Within rev-vdW-DF2, CCHCH2CCCH2CH2CHO adsorbed on Ru(0001) is found to have a shortest bond from adsorbate C to surface Ru of 1.95 Å, a shortest bond from adsorbate O to surface Ru of 2.14 Å, a longest C-C bond length within the adsorbate of 1.53 Å and a C-O bond length within the adsorbate of 1.41 Å. CpH adsorbed on bare RuAl(110) (molecularly adsorbed at 1.00 per nm²) was studied in rev-vdW-DF2, where its shortest bond from adsorbate C to surface Ru equals 2.21 Å.